| compound | symmetry | case | functional | remark | substitution energy [eV] |
|---|---|---|---|---|---|
| tetragonal Ca3PdAg2 intermetallic | P4/mmm | point defect Ni(Pd), 1/4 substitution | DFT-HSE06 | - | 1.77 |
| monoclinic ordered Hg0.6Zn0.4Te | Cm | point defect Cu(Zn), 1/6 substitution | DFT (LDA) | doubtful: it includes the strain energy of another functional's geometry | 0.87 |
| In2GaP3 | R3 | Pb substituting for In (site 2 of 2), 1 in 16 | DFT-r2SCAN | - | 1.84 |
| monoclinic Sc5CCl8 | C2/m | point defect N(Cl) (site 2 of 4), 1/16 substitution | DFT-r2SCAN | - | 1.37 |